DFT results

r²SCAN+rVV10 gives C12H8N2O9P2VZn2 [P-1] an O 2p electron count per atom (filled states) of 5.0 and a barycentre of the filled part of the O 2p band referenced to the valence band edge E_v of -4.84 eV. r2SCAN predicts that Zr3Fe2Co [P4/mmm] has a Zr 4d electron count per atom (filled states) of 3.2, a mean energy of the filled zirconium 4d states measured from the Fermi level of -2.15 eV, a Fe 3d electron count per atom (filled states) of 6.9, a mean energy of the filled iron 3d states measured from the Fermi level of -1.62 eV, a Co 3d electron count per atom (filled states) of 7.8 and a mean energy of the filled cobalt 3d states measured from the Fermi level of -2.24 eV. r²SCAN+U+rVV10 gives V6O5F19 [P1] a V 3d electron count per atom (filled states) of 2.7, a barycentre of the filled part of the V 3d band referenced to the valence band edge E_v of -4.66 eV, an O 2p electron count per atom (filled states) of 4.5, a barycentre of the filled part of the O 2p band referenced to the valence band edge E_v of -3.38 eV, a F 2p electron count per atom (filled states) of 5.4 and a barycentre of the filled part of the F 2p band referenced to the valence band edge E_v of -3.72 eV. r2SCAN gives Pd4Cu5Sb [P-1] a Pd 4d electron count per atom (filled states) of 9.4, a mean energy of the filled palladium 4d states measured from the Fermi level of -3.20 eV, a Cu 3d electron count per atom (filled states) of 9.8, a mean energy of the filled copper 3d states measured from the Fermi level of -2.58 eV, a Sb 5s electron count per atom (filled states) of 1.6 and a mean energy of the filled antimony 5s states measured from the Fermi level of -10.43 eV. r2SCAN gives SrMgO2 [Pnma] an O 2p electron count per atom (filled states) of 5.5 and a barycentre of the filled part of the O 2p band referenced to the valence band edge E_v of -1.22 eV. r²SCAN+rVV10 predicts that C4H16Cl4N2O2Pd [P2_1/c] has a N 2p electron count per atom (filled states) of 3.6, a barycentre of the filled part of the N 2p band referenced to the valence band edge E_v of -7.70 eV, a H 1s electron count per atom (filled states) of 0.5, a barycentre of the filled part of the H 1s band referenced to the valence band edge E_v of -6.38 eV, a Pd 4d electron count per atom (filled states) of 8.8 and a barycentre of the filled part of the Pd 4d band referenced to the valence band edge E_v of -1.41 eV. r2SCAN predicts that CrMnGaN [P-3m1] has a Ga 4p electron count per atom (filled states) of 2.3, a mean energy of the filled gallium 4p states measured from the Fermi level of -4.03 eV, a N 2p electron count per atom (filled states) of 4.2 and a mean energy of the filled nitrogen 2p states measured from the Fermi level of -5.86 eV. r²SCAN+U+rVV10 predicts that C4H14Br2N2NiO6 [P2_1/c] has a N 2p electron count per atom (filled states) of 3.8, a barycentre of the filled part of the N 2p band referenced to the valence band edge E_v of -7.81 eV, a H 1s electron count per atom (filled states) of 0.5, a barycentre of the filled part of the H 1s band referenced to the valence band edge E_v of -6.63 eV, a Ni 3d electron count per atom (filled states) of 8.2 and a barycentre of the filled part of the Ni 3d band referenced to the valence band edge E_v of -2.09 eV. r²SCAN+rVV10 predicts that Cs2RbSn2Br7 [I4/mmm] has a Sn 5p electron count per atom (filled states) of 1.6, a Br 4p electron count per atom (filled states) of 5.5 and a barycentre of the filled part of the Br 4p band referenced to the valence band edge E_v of -3.46 eV. r2SCAN predicts that Cu4In3AlSe8 [P1] has a Cu 3d electron count per atom (filled states) of 9.8, a barycentre of the filled part of the Cu 3d band referenced to the valence band edge E_v of -1.73 eV, an In 5s electron count per atom (filled states) of 1.1, a barycentre of the filled part of the In 5s band referenced to the valence band edge E_v of -6.62 eV, an In 5p electron count per atom (filled states) of 1.5 and an Al 3p electron count per atom (filled states) of 1.6. r2SCAN gives La2NiAg [P4/mmm] a La 5d electron count per atom (filled states) of 2.3, a mean energy of the filled lanthanum 5d states measured from the Fermi level of -1.92 eV, a La 4f electron count per atom (filled states) of 0.2, a mean energy of the filled lanthanum 4f states measured from the Fermi level of -1.45 eV, a Ni 3d electron count per atom (filled states) of 8.8 and a mean energy of the filled nickel 3d states measured from the Fermi level of -1.78 eV. r2SCAN gives Cr3MnPd12 [P4/mmm] a Cr 3d electron count per atom (filled states) of 4.8, a mean energy of the filled chromium 3d states measured from the Fermi level of -1.84 eV, a Mn 3d electron count per atom (filled states) of 5.4, a mean energy of the filled manganese 3d states measured from the Fermi level of -3.22 eV, a Pd 4d electron count per atom (filled states) of 9.3 and a mean energy of the filled palladium 4d states measured from the Fermi level of -2.77 eV. r²SCAN+U gives LiCr(PO4)(OH) [P-1] an O 2p electron count per atom (filled states) of 5.1 and a barycentre of the filled part of the O 2p band referenced to the valence band edge E_v of -3.80 eV. r²SCAN+U gives α-VO(TeO3) [P2_1/c] a V 3d electron count per atom (filled states) of 3.0, a barycentre of the filled part of the V 3d band referenced to the valence band edge E_v of -3.62 eV, a Te 5s electron count per atom (filled states) of 1.4, a barycentre of the filled part of the Te 5s band referenced to the valence band edge E_v of -9.01 eV, a Te 5p electron count per atom (filled states) of 1.8 and a barycentre of the filled part of the Te 5p band referenced to the valence band edge E_v of -5.53 eV. r2SCAN gives SnV2O7 [Pa-3] an O 2p electron count per atom (filled states) of 4.8 and a barycentre of the filled part of the O 2p band referenced to the valence band edge E_v of -2.02 eV. r2SCAN gives CeScSi [I4/mmm] a Ce 5d electron count per atom (filled states) of 2.2, a mean energy of the filled cerium 5d states measured from the Fermi level of -1.63 eV, a Ce 4f electron count per atom (filled states) of 1.1, a mean energy of the filled cerium 4f states measured from the Fermi level of -0.29 eV, a Sc 3d electron count per atom (filled states) of 1.8 and a mean energy of the filled scandium 3d states measured from the Fermi level of -1.41 eV.